First-principles data

* V6RhNi [Pm-3]: PET-OMat-S (machine-learned potential) longitudinal speed of sound in a polycrystal 6.550 km/s, transverse speed of sound in a polycrystal 3.502 km/s, elastic Debye temperature 492.8 K
* Ti2TaCu3 [P2/m]: DFT (PBEsol) longitudinal speed of sound in a polycrystal 4.790 km/s, transverse speed of sound in a polycrystal 2.160 km/s, elastic Debye temperature 301.1 K
* Sn₂Ge₄Si₃C₃ [P1, triclinic]: MACE-MPA-0 (machine-learned potential) longitudinal speed of sound in a polycrystal 5.214 km/s, transverse speed of sound in a polycrystal 2.519 km/s, elastic Debye temperature 323.3 K
* Y6Al2O [Fm-3m]: r2SCAN meta-GGA longitudinal speed of sound in a polycrystal 5.093 km/s, transverse speed of sound in a polycrystal 2.949 km/s, elastic Debye temperature 336.4 K
* Be₆Te₅O [P31m, trigonal]: r2SCAN meta-GGA longitudinal speed of sound in a polycrystal 5.154 km/s, transverse speed of sound in a polycrystal 3.077 km/s, elastic Debye temperature 378.2 K
* W₃Nb [P4/mmm, tetragonal]: DFT (PBEsol) longitudinal speed of sound in a polycrystal 5.271 km/s, transverse speed of sound in a polycrystal 2.795 km/s, elastic Debye temperature 368.6 K
* A15 Mo3Sn [Pm-3n]: PET-OMAD-S (machine-learned potential) longitudinal speed of sound in a polycrystal 5.998 km/s, transverse speed of sound in a polycrystal 3.298 km/s, elastic Debye temperature 432.5 K
* Al₇P₄Sb₂As [P1, triclinic]: SevenNet-l3i5 (machine-learned potential) longitudinal speed of sound in a polycrystal 5.822 km/s, transverse speed of sound in a polycrystal 3.182 km/s, elastic Debye temperature 367.9 K
* PdNiRh₄La₂B₂ [I4/mmm, tetragonal]: DFT (PBEsol) longitudinal speed of sound in a polycrystal 5.119 km/s, transverse speed of sound in a polycrystal 2.480 km/s, elastic Debye temperature 337.1 K
* ordered Ta₀.₅Nb₀.₅V₂ [F-43m, cubic]: PET-OMat-S (machine-learned potential) longitudinal speed of sound in a polycrystal 5.080 km/s, transverse speed of sound in a polycrystal 2.047 km/s, elastic Debye temperature 278.7 K
* RhAgCu4 [F-43m]: PET-MAD-S 1.6 (machine-learned potential) longitudinal speed of sound in a polycrystal 4.761 km/s, transverse speed of sound in a polycrystal 2.441 km/s, elastic Debye temperature 348.1 K
* InPdCoSc [F-43m, cubic]: HSE06 hybrid DFT longitudinal speed of sound in a polycrystal 4.858 km/s, transverse speed of sound in a polycrystal 2.680 km/s, elastic Debye temperature 346.2 K
* ordered BeZn₁.₅Cd₀.₅Se₀.₅S₁.₅Te [P1, triclinic]: HSE06 hybrid DFT longitudinal speed of sound in a polycrystal 4.682 km/s, transverse speed of sound in a polycrystal 2.568 km/s, elastic Debye temperature 304.6 K
* NbSnK₂O₆ [Fm-3m, cubic]: PET-OMAD-S (machine-learned potential) longitudinal speed of sound in a polycrystal 7.226 km/s, transverse speed of sound in a polycrystal 4.007 km/s, elastic Debye temperature 562.5 K
* RhRb₃H₆ [Fm-3m, cubic]: PET-OMat-S (machine-learned potential) longitudinal speed of sound in a polycrystal 3.262 km/s, transverse speed of sound in a polycrystal 1.890 km/s, elastic Debye temperature 243.1 K
* CdSrCs₂Cl₆ [Fm-3m, cubic]: PET-MAD-S 1.6+D3(BJ) (machine-learned potential) longitudinal speed of sound in a polycrystal 3.643 km/s, transverse speed of sound in a polycrystal 1.937 km/s, elastic Debye temperature 203.4 K
* GaMn₂AgTe₄ [I-42m, tetragonal]: HISS longitudinal speed of sound in a polycrystal 3.508 km/s, transverse speed of sound in a polycrystal 1.729 km/s, elastic Debye temperature 182.9 K
* Ir₉Cd₂Mg [Imm2, orthorhombic]: DFT (PBEsol) longitudinal speed of sound in a polycrystal 4.904 km/s, transverse speed of sound in a polycrystal 2.593 km/s, elastic Debye temperature 352.1 K
* Nb3Rh [P4/mmm]: DFT (PBEsol) longitudinal speed of sound in a polycrystal 5.670 km/s, transverse speed of sound in a polycrystal 2.728 km/s, elastic Debye temperature 359.5 K
* Mg₆Ca₃Sr₂Ba [C2/m, monoclinic]: r2SCAN meta-GGA longitudinal speed of sound in a polycrystal 4.136 km/s, transverse speed of sound in a polycrystal 2.390 km/s, elastic Debye temperature 241.7 K
* VNb₃Ta₂ [R-3m, rhombohedral]: HSE06 hybrid DFT longitudinal speed of sound in a polycrystal 5.045 km/s, transverse speed of sound in a polycrystal 2.303 km/s, elastic Debye temperature 297.8 K
* half-Heusler RhScTe: PET-OMAD-S (machine-learned potential) longitudinal speed of sound in a polycrystal 4.566 km/s, transverse speed of sound in a polycrystal 2.284 km/s, elastic Debye temperature 280.1 K
* CuPdCa₂ [Fm-3m, cubic]: PET-OMat-S (machine-learned potential) longitudinal speed of sound in a polycrystal 3.975 km/s, transverse speed of sound in a polycrystal 2.090 km/s, elastic Debye temperature 247.1 K
* Rh₂PdNi₃Ca₆ [Immm, orthorhombic]: DFT (PBEsol) longitudinal speed of sound in a polycrystal 4.147 km/s, transverse speed of sound in a polycrystal 1.901 km/s, elastic Debye temperature 237.9 K